Simulation summary

When a surface Hf atom (bonded to 6 O, and to F of the adsorbate; 0.9 Å below the adsorbate-free surface's top heavy atom; one of 3 alike) beside reacted SF4 (split into F3S (on Hf and O) and F (on Hf)) on HfO2(-111) (monoclinic, clean surface) (adsorption density 0.76 nm⁻²) is calculated with r2SCAN+rVV10 (remark: other products may be lower), the shortest bond length Hf-O is 1.99 Å, the longest bond length Hf-O is 2.53 Å and the bond length Hf-F (to the adsorbate) is 2.25 Å.